First-principles data

P4/nmm LaCuOS(101) on I4/mmm Ba4Sb2O(001) by r2SCAN+rVV10 with HSE06 band edges → valence band discontinuity ΔE_v (positive if higher in LaCuOS) -1.32 eV, conduction band discontinuity ΔE_c (positive if higher in LaCuOS) 0.58 eV
Sb2Te3(0001) on top of t-HfO2(101) by r2SCAN+rVV10 → work of interfacial separation 0.33 J/m^2, shortest interatomic distance across the interface 3.21 Å, interface dipole (ID) -0.20 eV
R-3m Bi3Se4(0001) on F-43m SiGe(110) by r2SCAN+rVV10 → shortest interatomic distance across the interface 2.26 Å, interface dipole (ID) 0.01 eV
Al(001) contact on As-terminated GaAs(001) with Ga replaced by Be at the interface, 1.56×10¹⁴/cm² by r²SCAN (remark: the reference site may not be converged; an idealized interface; this method failed its lab check on Si and Ge) → interfacial segregation energy relative to bulk GaAs -0.40 eV
PtV in contact with a-HfSiO4 by r²SCAN (remark: a learned potential made the glass; this method failed a lab check: effective work function on HfO₂) → EWF 4.429 eV
bilayer with SnS on top of ZrNCl by r2SCAN+rVV10 with HSE06 band edges (remark: unreliable, as it has next to no gap) → conduction band discontinuity ΔE_c (positive if higher in SnS) 1.582 eV
KTa0.5Nb0.5O3/K0.5Ag0.5NbO3 on SrTiO3(001) by a dielectric-dependent hybrid with spin–orbit coupling → valence band discontinuity ΔE_v (positive if higher in KTa0.5Nb0.5O3) -0.582 eV, calculated E_g(KTa0.5Nb0.5O3) 3.378 eV, calculated E_g(K0.5Ag0.5NbO3) 2.588 eV
Ag0.5K0.5TaO3/NaNbO3 heterostructure on Ag0.5K0.5TaO3(001) by a dielectric-dependent hybrid with spin–orbit coupling (remark: this method failed a lab check: barrier for electrons) → conduction band discontinuity ΔE_c (positive if higher in NaNbO3) -0.436 eV
CoPt(001) on top of MoO3(100) by r2SCAN+rVV10 (remark: this method failed a lab check: work of separation) → work of interfacial separation 1.74 J/m^2
film of PtIn2 on ZnO(000-1) by r²SCAN → specific interface energy γ_i 1.24 J/m^2
Ag3Sn(021) on top of P(010) by r2SCAN+rVV10 → shortest interatomic distance across the interface 2.64 Å, interface dipole (ID) -0.09 eV
Ta3Cr on amorphous ZrO2 by r²SCAN (remark: a learned potential made the glass) → separated-electrode WF 3.983 eV, work of separation W_sep without relaxation 3.498 J/m^2
film of LaSe on 6H-SiC(000-1) by r2SCAN with HSE06 band edges (remark: this method failed its lab check) → electron barrier height 2.70 eV, hole barrier height 0.21 eV
cubic CdSe(110) on top of t-ZrO2(100) by r2SCAN+rVV10 → work of interfacial separation 0.70 J/m^2, shortest interatomic distance across the interface 2.25 Å, interface dipole (ID) 1.55 eV
film of ZrMo2 on SiGe(110) by r2SCAN with HSE06 band edges (remark: this method failed its lab check) → electron barrier height 0.55 eV, hole barrier height 0.49 eV
IrO2(101)/MoSe2(0001) Schottky contact by r2SCAN+rVV10 with HSE06 band edges (remark: this method failed a lab check: a barrier's change between two metals on one substrate) → electron barrier height 0.67 eV, hole barrier height 0.73 eV
the interface of AlAs on GaAs(001) by r²SCAN → valence band discontinuity ΔE_v (positive if higher in AlAs) -0.50 eV, conduction band discontinuity ΔE_c (positive if higher in AlAs) 0.34 eV
film of TiAl on AlAs(110) by r2SCAN with HSE06 band edges (remark: this method failed a lab check: a barrier's change between two contacts on one III–V crystal; this method failed a lab check: a barrier's change between two nitrides or other such compounds on Si or Ge) → electron barrier height 0.57 eV, hole barrier height 1.42 eV
La5Si3 on Si(001), with segregated Zn by r²SCAN → specific interface energy γ_i 0.07 J/m^2
interfacial arsenic impurity on silicon lattice sites, MoSi2(110) on Si(111), 1.95×10¹⁴/cm² by HSE06 (remark: the contact is strongly strained; an idealized interface; the same calculation in r2SCAN failed its lab check) → impurity energy at the interface relative to the Si interior -0.61 eV, interfacial segregation energy relative to bulk MoSi2 -1.14 eV, energy to move the dopant from the silicon interior to the MoSi2 interior 0.53 eV
Y in place of Ti at the interface of C49-TiSi2(021) on Si(110), 1.19×10¹⁴ per cm² by r²SCAN (remark: an idealized interface; this method failed its lab check) → change in the conduction-band Schottky barrier with dopant segregation (doped − undoped) -0.01 eV
Ta2C(01-11) on top of cubic GeTe(100) by r2SCAN+rVV10 → shortest interatomic distance across the interface 2.61 Å, interface dipole (ID) 0.23 eV
Fm-3m BaSe(100) on P42/mnm ZnSb2O6(100) by r2SCAN+rVV10 with HSE06 band edges → valence band discontinuity ΔE_v (positive if higher in BaSe) 2.13 eV, conduction band discontinuity ΔE_c (positive if higher in BaSe) 1.99 eV
Rb2PbCl6(100)/polar orthorhombic ZrO2(100) by r2SCAN+rVV10 with HSE06 band edges → valence band discontinuity ΔE_v (positive if higher in Rb2PbCl6) -0.12 eV, conduction band discontinuity ΔE_c (positive if higher in Rb2PbCl6) -3.34 eV